PBEsol+U gives NiCdF$_6$ (R$\bar{3}$) an electron band mass of 3.86 m_e.
DFT (PBEsol) gives 15R-ZnS (R3m) (+4.5% biaxial strain in the (0001) plane) an electron band mass of 0.16 m_e. In the lab, unstrained ZnS (phase not stated) shows an electron mass of 0.28 m_e (300 K).
HSE06+D3 predicts that C$_4$Br$_4$S$_3$ (P$\bar{1}$) (at 1 GPa) has an electron band mass of 1.48 m_e.
HSE06+D3 predicts that Mg$_2$CdI$_6$ (C2/m) has an electron band mass of 0.73 m_e.
r2SCAN+D3(BJ)-ATM gives C$_{12}$H$_8$O$_4$S$_4$ (C222$_1$) an electron band mass of 1.83 m_e.
r2SCAN meta-GGA predicts that Na$_2$SeO$_4$ (Cmcm) (-0.75% strain applied along the [010] axis) has an electron band mass of 0.56 m_e.
DFT (PBEsol) predicts that Cd$_6$HgTe$_7$ (R3m) (remark: doubtful: the gap is so narrow that the bands may be inverted) has an electron band mass of 0.03 m_e.
GFN1-xTB (tight binding) predicts that B$_2$PAs (R3m) (biaxially strained by -2.4% in the (10$\bar{1}$0) plane) has an electron band mass of 0.40 m_e.
r2SCAN meta-GGA predicts that Sr$_2$TaNO$_3$ (Immm) (remark: doubtful) has an electron band mass of 0.28 m_e.
HSE06 hybrid DFT gives BaSrCl$_4$ (P4/mmm) (+2.4% (110) biaxial strain, out-of-plane dimension fixed) an electron band mass of 0.45 m_e.
BLYP predicts that ScO$_2$ (C2/m) (+2.4% (001) biaxial strain, out-of-plane dimension fixed) has an electron band mass of 1.59 m_e.
DFT (PBEsol) predicts that AcCd2BiO6 (R3) (-2.4% biaxial strain in the (0001) plane) has an electron band mass of 0.26 m_e.
DFT (PBEsol) predicts that Li3VO4 (P2/c) (-2% uniaxial strain along [010]) has an electron band mass of 3.21 m_e.
TASK gives Ba3MoS6 (C2/m) (remark: doubtful) an electron band mass of 0.36 m_e.
DFT (PBEsol) gives GaPbIO$_6$ (P312) an electron band mass of 0.47 m_e.
HSE06 hybrid DFT gives Ca$_3$SrNb$_2$O$_9$ (P$\bar{3}$m1) an electron band mass of 0.68 m_e.
mTASK gives NaLi2Rh3S6 (R-3) an electron band mass of 0.67 m_e.
r2SCAN+D3(BJ) gives C$_{18}$H$_4$F$_4$N$_4$S$_4$ (P$\bar{1}$) (at 4.5 GPa) an electron band mass of 1.40 m_e.
PBEsol+D3 gives KLiCd3O4 (Cm) an electron band mass of 0.21 m_e.
r2SCAN+D3(BJ) gives Hg$_4$Se$_3$S (Cm) an electron band mass of 0.34 m_e.
AM05 predicts that AlGaN2 (P3m1) has an electron band mass of 0.23 m_e.
r2SCAN+D3(BJ) gives C$_{10}$H$_8$N$_2$ (P2$_1$/c) (at 4.5 GPa) an electron band mass of 3.17 m_e.
PBEsol+D3(BJ) gives LuI$_3$ (P6$_3$/m) ([0001], [11$\bar{2}$0] shear strain component = +1.8%) (remark: doubtful: the differences between the cells may be largely numerical noise or rounding) an electron band mass of 0.71 m_e.
rVV10 gives SnPbCd2Br4I4 (P-1) an electron band mass of 0.32 m_e.